Calculated properties

Calculations on PCl3 adsorbed on hydroxylated monoclinic ZrO2(-111) with 4.5 × 10¹⁴ bridging OH per cm² (coverage 0.75 per nm², intact) with ωB97M-V//r2SCAN+rVV10 (remark: not checked against measurements; at best metastable, as a reacted form is lower in r2SCAN+rVV10) yield an adsorption energy (negative if bound) of -0.83 eV.
Calculations on BCl3 on the pristine trigonal α-quartz SiO2 (0001) surface closed by siloxane bridges (coverage 0.70 per nm², intact) with HSE06-D3//r2SCAN+rVV10 (remark: not checked against measurements) yield an adsorption energy (negative if bound) of -0.41 eV.
With rev-vdW-DF2//r2SCAN+rVV10, we obtain for HfCp2Cl2 adsorbed on β-Si3N4(0001) with 6.0 F and 6.0 NH per nm² (coverage 0.67 per nm², intact) (remark: not checked against measurements) an adsorption energy (negative if bound) of -0.59 eV.
With optB88-vdW//rev-vdW-DF2, we obtain for Mo(CO)6 on the Si-precovered (15.7 atoms nm⁻²), Si-terminated tetragonal MoSi2(112) surface (1.65 nm² cell) (remark: the same calculation in rev-vdW-DF2 missed its lab check on clean surfaces; the surface itself rearranges; the layer rearranges into a lower form than its reference; the search may have missed a lower arrangement of the layer; the layer is metastable) an adsorption energy (negative if bound) of -1.51 eV.
Calculations on adsorbed O2 on Rh(111) with preadsorbed CO at 6.0 per nm² (1.01 nm² cell) with rev-vdW-DF2 (remark: this method missed its lab check on clean surfaces) yield an adsorption energy (negative if bound) of -1.48 eV.
With RPA@PBEsol//r2SCAN+rVV10, we obtain for H2O on fluorinated bixbyite Y2O3(111) (3.1 bridging F/nm²) (coverage 0.52 per nm², intact) (remark: not checked against measurements) an adsorption energy (negative if bound) of -1.00 eV.
With HSE06-D3//r2SCAN+rVV10, we obtain for atomic O adsorbed on Si0.5Ge0.5(100)-(2×1), with one Cl on each dimer atom (coverage 0.82 per nm²) (remark: not checked against measurements; one random arrangement of the alloy; a bond of the surface opens) an adsorption energy (negative if bound) of -6.28 eV and an adsorption energy (against half a free O2 molecule) of -3.57 eV.
With ωB97M-V//r2SCAN+rVV10, we obtain for SiH3(NMe2) adsorbed on hydroxylated β-Ga2O3(010), with 5.8 terminal OH and 5.8 bridging OH per nm² (coverage 0.73 per nm², intact) (remark: not checked against measurements) an adsorption energy (negative if bound) of -0.75 eV.
With RPBE//rev-vdW-DF2, we obtain for SiH3I on the mixed silicon/titanium-terminated Ti5Si3 (0001) surface (remark: the same calculation in rev-vdW-DF2 missed its lab check; its magnetic state may differ from rev-vdW-DF2's; the program warned about an electronic state; an adsorbate has partly split) an adsorption energy (negative if bound) of -1.87 eV and a formation energy (against SiH4(g), HI(g) and H2(g)) of -2.48 eV.
With optB88-vdW//rev-vdW-DF2, we obtain for HN(CH3)2* on Ru(10-11) (remark: the same calculation in rev-vdW-DF2 missed its lab check) an adsorption energy (negative if bound) of -1.54 eV and a formation energy (against CH4(g), NH3(g) and H2(g)) of 0.34 eV.
Calculations on N2O adsorbed on bare bixbyite In2O3(111) (coverage 0.56 per nm², intact) with rev-vdW-DF2//r2SCAN+rVV10 yield an adsorption energy (negative if bound) of -0.34 eV.
With rev-vdW-DF2, we obtain for OCHCHCO adsorbed on Co(0001) (remark: this method missed its lab check) an adsorption energy (negative if bound) of -2.09 eV and a formation energy (against H2O(g), CH4(g) and H2(g)) of 3.90 eV.
Calculations on SiH2Cl2 adsorbed on Si(111), with one CH3 on each top Si atom (coverage 0.87 per nm², intact) with RPBE-D3//r2SCAN+rVV10 (remark: not checked against measurements) yield an adsorption energy (negative if bound) of -0.25 eV.
With HSE06-D3//r2SCAN+rVV10, we obtain for H2S adsorbed on bare 4H-SiC(11-20) (coverage 0.93 per nm², intact) (remark: the same calculation in r2SCAN+rVV10 missed its lab check; at best metastable, as a reacted form is lower in r2SCAN+rVV10) an adsorption energy (negative if bound) of -1.30 eV.
Calculations on Co(acac)2 adsorbed on Si-terminated CoSi2(111) precovered with 4.0 Si per nm² (1.49 nm² cell, acac: acetylacetonate) with r2SCAN+rVV10//rev-vdW-DF2 (remark: the same calculation in rev-vdW-DF2 missed its lab check on clean surfaces; may be bound too weakly, as this method favours another spin) yield an adsorption energy (negative if bound) of -2.27 eV.
Calculations on atomic F adsorbed on bare Ni(100) (coverage 1.04 per nm²) with vdW-DF2 (remark: the same calculation in r2SCAN+rVV10 missed its lab check) yield an adsorption energy (negative if bound) of -4.18 eV and an adsorption energy (against half a free F2 molecule) of -3.27 eV.